Li₅SbO₅ [C2/m, No. 12] / r2SCAN meta-GGA / B0 103 GPa
Ba₄As₃ [I4̄3d, No. 220] / r²SCAN+rVV10 / ρ_calc 5.28 g cm⁻³ / E_hull (compound itself excluded from the hull) 42 meV atom⁻¹ / cohesive energy of the solid 3.91 eV per atom / DOS(EF) 1.16 per eV per atom
Ti₃MnB₄(0 0 1) [Pmmm, No. 47] / r2SCAN meta-GGA / surface formation energy 2.13 J/m2
barium zirconium borate [R3̄c, No. 167] / r²SCAN with the gap of HSE06, with independent particles / largest principal refractive index in the long-wavelength limit 1.79 / oscillator energy in the single-oscillator model of refractive index dispersion 11.1 eV
AlSiCN [P3m1, No. 156] / perturbation theory (r²SCAN) / ε∞ used in AMSET 5.3
SnSe2 [Pa-3], (201) surface / r2SCAN meta-GGA / surface formation energy 0.10 J/m2
MgNi₃Si₂ [Imm2, No. 44] / r2SCAN meta-GGA / elastic shear modulus 70 GPa / Young's modulus of elasticity 183 GPa
lithium strontium orthosilicate [I4̄2m, No. 121] / at 0 K, r²SCAN / largest component of the clamped Pockels tensor 0.21 pm/V / clamped n³r along the optimal direction 1.0 pm/V / maximum clamped EO figure of merit n³r/εr (εr in the field direction) 0.11 pm/V
scheelite-type strontium molybdate [I4₁/a, No. 88] / r²SCAN+rVV10 / magnetic moment 0.00 μ_B/atom
silver metasilicate [P2₁2₁2₁, No. 19] / DFT (PBEsol) / calculated Eg (direct) 0.61 eV
PdSnAs [P2₁/c, No. 14] / r²SCAN+rVV10 / elastic shear modulus 40 GPa / Young's modulus of elasticity 107 GPa
Lu6WO12 [R-3] / r²SCAN+rVV10 / E_form -3.64 eV per atom
NiAs₂O₄ [P4₂/mbc, No. 135] / r2SCAN meta-GGA / B0 74 GPa
BaAg₂SnSe₄ [Ama2, No. 40] / r2SCAN meta-GGA / elastic shear modulus 16 GPa / Young's modulus of elasticity 41 GPa
thortveitite-type scandium disilicate / PBE0 / E_form -3.34 eV per atom
rhodium diantimonide [P1̄, No. 2] / r²SCAN+D4 / calculated VBM–CBM gap 0.00 eV
ZnNi₃B₄O₁₀ [P1, No. 1] / HSE06, on the structure from r²SCAN+U, of the electrons alone, at long wavelengths / birefringence 0.106 / refraction index 1.804
Cu₂NiSiO₅ [C2/c, No. 15], temperature: 300, grain: 20 / Boltzmann equation in r²SCAN+U / mean phonon Γ/ω at room temperature (r2SCAN+U BTE) 3.26 % / relative contribution of phonon coherences to the lattice thermal conductivity at room temperature (BTE, r2SCAN+U) 16.17 %
Ca3MgSe4 [P4/mmm] / r2SCAN meta-GGA / ρ_calc 3.85 g cm⁻³ / E_hull (compound itself excluded from the hull) 37 meV atom⁻¹ / cohesive energy of the solid 4.33 eV per atom
Na₂MgGeO₄ [Pc, No. 7] / HSE06 hybrid DFT / calculated Eg (direct) 5.24 eV / ρ_calc 3.20 g cm⁻³ / E_hull (compound itself excluded from the hull) -14 meV atom⁻¹
wurtsalt ZnZrN₂, temperature: 300, mass of: N, mass: 1.0 / Boltzmann equation in the hybrid HSE06, with N's mass set to 1 / direction-averaged lattice thermal conductivity κ_lat at room temperature from the HSE06 phonon BTE with one element's atomic mass altered 12.43 W/(m·K) / maximum directional κ_lat at room temperature from the phonon BTE with HSE06 force constants and an artificial mass for one element 12.99 W/(m·K) / smallest eigenvalue of κ_lat (HSE06, phonon BTE, T = 300 K, one element's mass altered) 11.30 W/(m·K) / ratio of maximum to minimum directional lattice thermal conductivity at room temperature from the Boltzmann transport equation with HSE06 and a modified atomic mass for one element 1.15 / isotopically pure κ_lat at room temperature (orientational average, phonon BTE, HSE06, mass substitution on one element) 13.11 W/(m·K) / average phonon linewidth-to-frequency ratio at room temperature from the HSE06 Boltzmann transport equation with the mass of one element altered 1.23 %
GdNiC₂ [Amm2, No. 38] / r2SCAN meta-GGA / E_form -0.39 eV per atom
La₃BiO₆ [R3̄, No. 148], gap: HSE06, wavelength: 589, thickness: 500 / r²SCAN with independent particles and HSE06's gap, at 589 nm / refractive index at 589 nm (for photon energies below the direct gap) 2.15 / refractive-index anisotropy Δn at 589 nm (when below the direct energy gap) 0.028
Sr₂P₂S₆ [P2₁/c, No. 14] / r2SCAN meta-GGA / ρ_calc 2.94 g cm⁻³ / E_hull (compound itself excluded from the hull) -63 meV atom⁻¹ / cohesive energy of the solid 4.13 eV per atom
BaNi₂F₆ [P3̄1m, No. 162] / Boltzmann equation in the hybrid HSE06 (remark: without scattering by spins) / lattice thermal conductivity anisotropy ratio κ_max/κ_min at room temperature (BTE, HSE06) 1.25 / HSE06-BTE phonon thermal conductivity at room temperature, minimised over all directions 2.72 W/(m·K) / mean phonon thermal conductivity at room temperature from Boltzmann transport with the HSE06 hybrid functional 3.17 W/(m·K) / average lattice thermal conductivity at room temperature for a grain size of 50 nm (HSE06) 2.2 W/(m·K)
ordered Ba₀.₇₅Sr₀.₂₅MgF₄ [Cm, No. 8] / r2SCAN meta-GGA / E_form -4.01 eV per atom
MgCd₂Te₃ [Cc, No. 9] / Boltzmann equation in the hybrid HSE06 / lattice thermal conductivity anisotropy ratio κ_max/κ_min at room temperature (BTE, HSE06) 1.12 / HSE06-BTE phonon thermal conductivity at room temperature, minimised over all directions 4.36 W/(m·K) / average phonon linewidth-to-frequency ratio at room temperature from the Boltzmann transport equation with HSE06 1.40 % / HSE06 lattice thermal conductivity κ_lat at room temperature, averaged over x, y and z 4.62 W/(m·K)
ordered In₀.₅GaAl₀.₅O₃ [Pna2₁, No. 33] / r2SCAN meta-GGA / volume 10.7 Å3/atom
MgZn₂N₂ [P3̄m1, No. 164] / r²SCAN+rVV10 / E_form -0.37 eV per atom
Ta₂CrB₂(2 2 1) [P4/mbm, No. 127], non-spin-polarized / r2SCAN meta-GGA / surface formation energy 3.93 J/m2
ordered Mg₀.₂₅Zn₀.₇₅Te [I4̄2m, No. 121], temperature: 300, mass of: Mg, mass: 65.4 / Boltzmann equation in r²SCAN, with Mg's mass set to 65.4 / wave-like tunneling fraction of the lattice thermal conductivity at room temperature from the Boltzmann transport equation in r2SCAN with the mass of one element altered 1.19 % / relative weight of four-phonon processes in the scattering of heat-conducting phonons at room temperature after changing the mass of one atomic species (r2SCAN Boltzmann transport) 17.8 % / phonon mean free path at 50% cumulative lattice thermal conductivity at room temperature (BTE, r2SCAN, one element's mass changed) 299.7 nm / r2SCAN phonon thermal conductivity in the a direction at room temperature from Boltzmann transport theory with one element's mass artificially altered 11.91 W/(m·K) / b-axis lattice thermal conductivity at room temperature (BTE, r2SCAN) with the atomic mass of one element changed 11.91 W/(m·K) / c-axis lattice thermal conductivity at room temperature from the Boltzmann transport equation in r2SCAN with the atomic mass of one element altered 11.41 W/(m·K)
Sc₃GeS₂ [Immm, No. 71] / r2SCAN meta-GGA / r2SCAN λ⟨ω²⟩ with spin-orbit correction where applied 182 meV² / r2SCAN logarithmically averaged phonon energy ħω_log, with the spin-orbit coupling correction if any 25.4 meV / μ₀H_c(0 K) 0 mT